First-principles data

1. In2AlAs3 [I-4m2]: r²SCAN+rVV10 net magnetization 0.0 μB/atom
2. CoSi9 [R-3m, No. 166]: r²SCAN mean atomic volume 18 Å³ per atom
3. LaThCo4B4 [F222]: r²SCAN+DMFT at 600 K with a fixed double counting, paramagnetic DMFT spectral gap in the paramagnetic state 0.0 eV, DMFT mass enhancement 1.13, linear specific-heat coefficient γ (DMFT, per f.u.) 11.2 mJ/(mol K²), largest DMFT instantaneous on-site magnetic moment (z component) 1.39 μB, maximum single-axis long-lived local moment of the paramagnetic phase from DMFT 0.07 μB
4. AsCs3F7 [P4/mbm, No. 127], (111) surface: r²SCAN+rVV10 (remark: perhaps lowered by a distortion) E_surf 0.1 J m⁻²
5. AsCo3P [Amm2, No. 38]: r²SCAN+rVV10 net magnetization 0.0 μB/atom
6. BNO4 [P21/c, No. 14]: HSE computed energy band gap 3.5 eV
7. CoRh3Ru4 [P-6m2, No. 187]: r²SCAN E_f 0.1 eV per atom
8. Fe3GeNb4 [Im-3m, No. 229], double counting: fixed, bands: r2scan, kelvin: 600: r²SCAN+DMFT at 600 K with a fixed double counting, paramagnetic DMFT spectral gap in the paramagnetic state 0.0 eV, maximum single-axis long-lived local moment of the paramagnetic phase from DMFT 1.60 μB, largest DMFT instantaneous on-site magnetic moment (z component) 2.14 μB
9. Ba2Fe7GaMn2O16 [P2, No. 3]: r²SCAN+U maximum on-site magnetic moment 4.23 μB, magnetisation μ0M 0.00 T, energy gain of the FM state over the most stable alternative spin configuration -290 meV per magnetic atom
10. BaN6Sr2Ti2V [P21/m, No. 11]: GGA-PBEsol ρ_calc 5.21 g/cc, decomposition energy ΔEd (compound minus competing phases) 77 meV atom⁻¹, density of states at the Fermi level 0.17 per eV per atom
11. Ca2CoN2Ni [P42/mnm, No. 136], (111) surface: GGA-PBEsol E_surf 1.5 J m⁻²
12. O12Ru2Sr4W [R-3, No. 148], (10-17) surface: r²SCAN E_surf 1.0 J m⁻²
13. CaFe2O3 [Pmmn, No. 59]: r²SCAN+U K0 116 GPa
14. InSn2As [R3m]: r²SCAN+rVV10 mean atomic volume 32 Å³ per atom
15. CoNi2Si3V3 [Amm2, No. 38]: r²SCAN maximum on-site magnetic moment 1.40 μB, magnetisation μ0M 0.00 T, magnitude of the spin polarisation of the Fermi-level density of states 0.00 %, energy gain of the FM state over the most stable alternative spin configuration -32 meV per magnetic atom
16. Ac3BiS3 [R3c]: HSE computed minimum direct band gap 1.14 eV
17. Be4LiP3 [R-3m, No. 166]: diffusion Monte Carlo on cohesion (with LDA's fixed nodes, against r²SCAN) diffusion Monte Carlo correction to the cohesive energy -0.24 eV per atom
18. C2FeO6Rb [R-3, No. 148]: PBEsol+DMFT at 600 K, paramagnetic largest DMFT instantaneous on-site magnetic moment (z component) 4.75 μB, maximum single-axis long-lived local moment of the paramagnetic phase from DMFT 4.70 μB, PM-phase electronic gap within DMFT 4.4 eV
19. KV4S8 [P-6m2]: r²SCAN modulus of rigidity (G) 18 GPa, elastic modulus (E) 46 GPa
20. In3Rb [P4/mmm, No. 123]: r²SCAN E_f -0.1 eV per atom
21. Zn4Ge5As6Po [F-43m]: r²SCAN mean atomic volume 24 Å³ per atom
22. Al4B4MgO16V3 [P21/m, No. 11], double counting: following, bands: r2scan, kelvin: 600: r²SCAN+DMFT at 600 K magnetic-ion PDOS normalized to the total DOS at the poorer DMFT gap edge (0 when the gap is absent or determined by a wide band) 91 %
23. B6Ta3Zr [Amm2, No. 38]: r²SCAN ρ_calc 11.30 g/cc, decomposition energy ΔEd (compound minus competing phases) 16 meV atom⁻¹, cohesive energy of the solid 7.52 eV per atom, density of states at the Fermi level 0.23 per eV per atom
24. GaNiTa [Cmcm, No. 63], spin-restricted: r²SCAN E_f -0.4 eV per atom
25. Hg15Ni13O28 [P-3]: r²SCAN mean atomic volume 13 Å³ per atom
26. Ni3TiTe5 [P21/m]: r²SCAN+rVV10 (remark: the magnetic order is undecided) net magnetization 0.0 μB/atom
27. LaPd6Si3 [P63mc]: r²SCAN mean atomic volume 17 Å³ per atom
28. C2N4Zr [Pbcn, No. 60]: PET-MAD, harmonic, on a structure that the potential relaxed and DFT didn't wavenumber of the lowest-lying q = 0 optical phonon computed with an ML potential (negative for an unstable mode) 55 cm^-1, ML-potential frequency of the top Gamma-point phonon excluding the LO shift 1644 cm^-1, phonon ω_min over cell-doubling q (ML potential, < 0 if imaginary) 50 cm^-1, frequency of the most unstable phonon mode with a machine-learned interatomic potential (negative, or 0 if all modes are stable) 0 cm^-1, phonon ω_max (MLIP) 1644 cm^-1, first moment of the normalised phonon DOS from a machine-learned potential 681 cm^-1
29. Ba2Sr2BiSbTe [P212121]: AMSET (on r²SCAN's bands) electron mobility (μe) of the cell's absorber 5.9 cm² V⁻¹ s⁻¹, μp in the cell 38.9 cm² V⁻¹ s⁻¹
30. LiNaS [P4/nmm, No. 129]: HSE computed energy band gap 4.2 eV
31. Cu2O4Zr [I41/a, No. 88]: HSE computed minimum direct band gap 3.52 eV, computed Eg (with SOC) 2.72 eV, ρ_calc 6.60 g/cc, decomposition energy ΔEd (compound minus competing phases) 47 meV atom⁻¹
32. CuFeSc2O6 [P2/m]: r²SCAN+U mean atomic volume 11 Å³ per atom